Compound, Symmetry, Functional, net magnetic moment μ [μ_B/atom]
BiCuP2Te6, "R-3, No. 148", r2SCAN+rVV10, 0.00
Zn8Ti7SiN16, "P1, No. 1", DFT-PBEsol, 0.00